According to DFT (PBE), Ga5AlP3N3 (Cm) has a volume per atom of 15.8 Å³/atom.
At the DFT (PBEsol) level, O_N (site 2 of 2) in TaNbN (P31m) (1 out of 9) shows a substitution energy E_sub of -0.36 eV.
At the HSE06@PBE level, a sheet of NbOI2 (C2) (2 layers) shows a calculated smallest direct gap of 1.844 eV.
According to hybrid DFT (HSE06), the (11-20) surface of MgSnCS (R3m) (3.8 Å film) has an electron affinity (EA) of 4.05 eV.
According to DFT (PBEsol), In substituting for Pb in rock-salt PbTe (Fm-3m) (1 in 16) (remark: doubtful) has a total spin magnetic moment of the cell of 0.494 Bohr magnetons and a max. atomic spin moment m_s of 0.085 Bohr magnetons.
At the DFT (PBE) level, a (11-20)-oriented SnGeSeTe surface (R3m) (thickness t = 4.2 Å) shows an electron affinity (EA) of 3.84 eV.
According to HSEsol, CdCl2-type MnCl2 (remark: not the ground state) has a net magnetic moment μ of 1.67 μB/atom.
At the hybrid DFT (HSE06) level, Li2CuAgS2 (P-4m2) (remark: doubtful: it includes the strain energy of another functional's geometry) shows a ΔE_mix vs. P42/mmc LiCuS and P42/mmc LiAgS of 6.343 meV per atom.
At the RPBE+D3 level, neutral v_In in InGa3P4 (R3m) (calculated in a cell of 32 atoms) (remark: doubtful) shows a total spin magnetic moment of the cell of 0.185 Bohr magnetons and a max. atomic spin moment m_s of 0.048 Bohr magnetons.
At the DFT (PBE) level, a (11-20)-oriented LaAgO2 surface (P63/mmc) (thickness t = 9.6 Å) shows an electron affinity (EA) of 1.77 eV.
At the DFT (PBEsol) level, a (001)-oriented SiGe surface (Pmma) (22.2 Å film with H-terminated surfaces) shows a calculated smallest direct gap of 0.587 eV.
At the DFT (PBE) level, Bi_Te (site 2 of 3) in a sheet of Sb4Se3Te3 (16.7% Bi substitution) (remark: doubtful) shows a vacuum work function of 4.83 eV.
According to DFT (LDA), CdHgAsI (R3m) has a lattice constant a of 4.448 Å, a length of lattice vector c of 22.28 Å, a ρ of 6.720 g/cc, an avg. NN distance r_NN of 2.643 Å and a shortest interatomic distance of 2.530 Å.
At the rev-vdW-DF2 level, a 2D sheet of ScHO2 (Cmc21) (1 ML) shows an electron effective mass m* of 0.86 mₑ.
According to DFT (PBEsol), the (0001) surface of 4H-Ge (P63/mmc) (13.1 Å film, hydrogen-capped) has a γ (relative to bulk and molecular H2) of 0.294 J/m2.
According to DFT (r2SCAN), neutral C_i in ZrTiH2 (Pmmm) (calculated in a cell of 32 atoms) has an average DOS within approximately ±0.4 eV of the Fermi level of 0.477 states/eV per atom.